DFT results

Task: estimate the AFQMC result for 3R-CuGaO2.
Answer: cohesive energy of the solid 4.602 eV atom⁻¹

Task: estimate the AFQMC result for AgGaSe2 (space group P-4m2).
Answer: cohesive energy of the solid 3.256 eV atom⁻¹
In experiments on AgGaSe2 (I-42d), the cohesive energy is 3.651 eV per atom (mass spectrometry).

Q: What does AFQMC give for orthorhombic Ga2Se3 (space group Imm2)?
A: The cohesive energy of the solid is 3.450 eV atom⁻¹.
Experimentally, Ga2Se3 (phase not stated) has a cohesive energy of 3.37 eV per atom (heats of formation).

Task: estimate the AFQMC result for ZnSe.
Answer: cohesive energy of the solid 2.866 eV atom⁻¹
As measured, it has a cohesive energy of 2.58 eV per atom (bulk 3D crystal).

Q: What does AFQMC give for AgAlS2 (space group P3m1)?
A: The cohesive energy of the solid is 4.009 eV atom⁻¹.

Task: estimate the AFQMC result for AuAlS2 (space group P3m1).
Answer: cohesive energy of the solid 4.013 eV atom⁻¹